Calculated properties

| crystal | symmetry | method | Ge–neighbour distance averaged over the 9 closest atoms [Å] | Si–neighbour distance averaged over the 9 closest atoms [Å] |
|---|---|---|---|---|
| Ni4Ti4Si3Ge | Pm, No. 6 | PBE | 2.530 | 2.491 |